We ran r2SCAN meta-GGA on cubic strontium samarium oxide [No. 227] and found that its static permittivity is 14.7. When monoclinic Sc₃GaTi₂O₁₀ [No. 4] is calculated with r²SCAN+U with the gap of HSE06, with independent particles, the film's extinction coefficient k at 248 nm is 0.29 and the film's refractive index n at 248 nm is 2.92. We ran r²SCANh on orthorhombic barium metatantalate [No. 55] and found that its energy of formation is -3.30 eV/atom. When ε-dititanium nitride is calculated with r²SCAN+DMFT at 600 K with no U on the anions, paramagnetic, from the conductivity under 0.5 eV, the plasma energy of the conductivity under 0.5 eV by DMFT is 3.98 eV. When orthorhombic LiSr₃Tl [No. 63] (wavelength: 555, thickness: 200) is calculated with PBEsol, from the optical spectrum, the plasma energy of the free electrons is 2.31 eV. When melilite-type Ba₂ZnGe₂O₇ is calculated with HSE06 hybrid DFT, the calculated band gap is 5.06 eV. When monoclinic Li₂NiMnTi₂O₈ [No. 12] is calculated with r²SCAN+U, the volume is 10.2 Å³/atom. We ran r2SCAN meta-GGA on rhombohedral VSb₆O₁₂ [No. 148] and found that its energy of formation is -1.48 eV/atom. We ran r²SCAN+rVV10 on Ca2HgCdSe4 [I-42m] and found that its net moment is 0.00 μB/atom. When orthorhombic Nd₂GaSe [No. 63] is calculated with r²SCAN+rVV10, the density is 6.91 g/cm³, the energy above competing phases is 8 meV/atom and the states at Fermi level is 0.43 per eV per atom. We ran DFT (PBEsol) on the (101̄0) surface plane of NiAs-type titanium monosulfide and found that its surface energy is 1.34 J/m2. We ran r2SCAN meta-GGA on orthorhombic SrNbO₃ and found that its net moment is 0.00 μB/atom. When hexagonal perovskite Ba₅Nb₄O₁₅ is calculated with HSE06, of the electrons alone, at long wavelengths, the birefringence is 0.124 and the refractive index is 2.089. We ran Boltzmann equation in r²SCAN, with Ca's mass set to 87.6 on dolomite calcium magnesium carbonate [No. 148] (temperature: 300, mass of: Ca, mass: 87.6) and found that its mean lattice thermal conductivity at 300 K by the Boltzmann equation in r2SCAN, with one element's mass changed is 5.72 W/(m K), its lattice thermal conductivity in its best direction at 300 K by the Boltzmann equation in r2SCAN, with one element's mass changed is 6.07 W/(m K), its lattice thermal conductivity in its worst direction at 300 K by the Boltzmann equation in r2SCAN, with one element's mass changed is 5.01 W/(m K), its ratio of the best direction's lattice thermal conductivity to the worst's at 300 K by the Boltzmann equation in r2SCAN, with one element's mass changed is 1.21, its mean lattice thermal conductivity with one isotope of each element at 300 K by the Boltzmann equation in r2SCAN, with one element's mass changed is 5.77 W/(m K) and its mean width of the phonons, as a share of their frequency, at 300 K by the Boltzmann equation in r2SCAN, with one element's mass changed is 2.02 %. We ran r²SCAN+U on rhombohedral V₃MoO₆ [No. 146] and found that its shear modulus is 62 GPa and its Young's modulus is 170 GPa. When BaAuSn [Imm2] is calculated with r²SCAN+rVV10, the bulk modulus is 51 GPa. When tetragonal NaInTe₂ [No. 140] is calculated with HSE06 hybrid DFT, the net moment is 0.00 μB/atom. We ran r2SCAN meta-GGA on orthorhombic Fe₇Ni₂ [No. 69] and found that its largest atomic moment is 2.97 μB, its magnetisation is 2.34 T, its size of the spin polarisation at Fermi level is 62 % and its lead of parallel spins over the best other order is 97 meV per magnetic atom. We ran strained cells' stresses (r²SCAN) on monoclinic Zn₃Se₂S [No. 9] and found that its longitudinal modulus, as AMSET was given it is 114 GPa. We ran r2SCAN meta-GGA on the (011) surface plane of orthorhombic Sm₃Mg₄Ga₄ [No. 71] and found that its surface energy is 1.18 J/m2. We ran DD-RSH-CAM with spin-orbit coupling on α-strontium metasilicate [No. 15] and found that its calculated band gap is 8.92 eV. We ran r2SCAN meta-GGA on monoclinic tungsten trioxide [No. 14] and found that its change of the mean refractive index with pressure is 20.26 10⁻³ per GPa, its largest stress-optic coefficient is 82.03 per TPa, its largest acousto-optic figure of merit for longitudinal sound is 137.37 10⁻¹⁵ s³/kg and its largest Brillouin figure n⁷p²/ρv is 2846.7 10⁻⁹ m² s/kg. When monoclinic Ag₂ZnSiO₄ [No. 7] is calculated with r²SCAN+rVV10, the bulk modulus is 115 GPa. When orthorhombic Cd₄OS₃ [No. 31] is calculated with r2SCAN meta-GGA, the volume is 22.7 Å³/atom. We ran optB86b-vdW on Bi2P2S3 [R-3m] and found that its volume is 23.0 Å³/atom. We ran DD-r²SCANH with spin-orbit coupling on monoclinic zirconium nitride fluoride [No. 14] and found that its calculated band gap is 3.81 eV. When monoclinic KSrN₄ [No. 12] is calculated with r²SCAN+rVV10, the volume is 16.4 Å³/atom. When CuZn2GaS4 [I-42m] is calculated with r2SCAN meta-GGA, the lattice thermal conductivity along a at 300 K by the Boltzmann equation in r2SCAN is 15.75 W/(m K), the lattice thermal conductivity along b at 300 K by the Boltzmann equation in r2SCAN is 15.75 W/(m K), the lattice thermal conductivity along c at 300 K by the Boltzmann equation in r2SCAN is 16.87 W/(m K), the free path beyond which half of the heat is carried at 300 K by the Boltzmann equation in r2SCAN is 308.7 nm, the mean lattice thermal conductivity with one isotope of each element at 300 K by the Boltzmann equation in r2SCAN is 16.36 W/(m K) and the share of the heat-carrying phonons' scattering that is by four-phonon collisions at 300 K by the Boltzmann equation in r2SCAN is 14.5 %. When Heusler ScCu2In [Fm-3m] is calculated with r2SCAN meta-GGA, the net moment is 0.00 μB/atom. When MoGe2 [P6222] is calculated with r2SCAN meta-GGA, the energy of formation is -0.05 eV/atom. We ran r²SCAN+rVV10 on monoclinic bismuth telluride [No. 12] and found that its density is 7.67 g/cm³, its energy above competing phases is 66 meV/atom and its cohesive energy is 2.72 eV/atom. As measured, Bi2Te3 (R-3m) has a cohesive energy of 2.34 eV per atom (heats of formation). As measured, Bi2Te3 (tetradymite structure, R-3m) has a density of 7.86 g/cm³ (from X-ray cell). We ran HSE06, on the structure from r²SCAN+U on monoclinic Li₄CoMn₃(PO₄)₄ [No. 6] and found that its electronic permittivity is 2.83.